Calculated properties

According to r²SCAN on HSE06 geometries, the Y_{Al}–O_{i} center in α-Al2O3 in #167 (charge -1, spin 1/2, about C1 symmetry, nucleus: Y with 7 O at 2.09 to 2.30 Å, part of the defect, 3.87 Å from the atom with the most spin) (remark: this charge is never the stable one; the isotropic part lacks core polarization) has an isotropic ⁸⁹Y hyperfine coupling a of -9.31 MHz and an axial ⁸⁹Y hyperfine coupling b (A∥ = a + 2b) of -2.28 MHz.

At the DD-PBE0 on HSE06 geometries level, Al on Y's site next to Zr on Y's site in cubic Y2O3 in Ia-3 (charge 0, spin 1/2, on the Y site with 6 O at a mean 2.28 Å and the Y site with 6 O at a mean 2.28 Å, about C1 symmetry, nucleus: Y with 6 O at 2.26 to 2.34 Å, 3.85 Å from the atom with the most spin) (remark: hardly checked against measurements for such a metal; the orbital term is left out, and may be large; the isotropic part lacks core polarization) shows an isotropic ⁸⁹Y hyperfine coupling a of -20.0 MHz and an axial ⁸⁹Y hyperfine coupling b (A∥ = a + 2b) of -1.01 MHz.

According to DD-PBE0 on HSE06 geometries, the Sr_{La}–Y_{La} center in hexagonal La2O3 in #164 (charge 0, spin 1/2, about C1 symmetry, nucleus: Y with 6 O at 2.21 to 2.47 Å, part of the defect, 2.42 Å from the atom with the most spin) (remark: a lower, rearranged state exists; the isotropic part lacks core polarization) has an isotropic ⁸⁹Y hyperfine coupling a of 10.3 MHz and an axial ⁸⁹Y hyperfine coupling b (A∥ = a + 2b) of 0.29 MHz.

According to HSE06, the Sc_{Zr}–Y_{Zr} center in monoclinic O2Zr in #14 (charge -1, spin 1/2, about C1 symmetry, nucleus: Y with 7 O at 2.16 to 2.36 Å, part of the defect, 2.36 Å from the atom with the most spin) (remark: this charge is never the stable one; the isotropic part lacks core polarization) has an isotropic ⁸⁹Y hyperfine coupling a of 3.61 MHz and an axial ⁸⁹Y hyperfine coupling b (A∥ = a + 2b) of 0.14 MHz.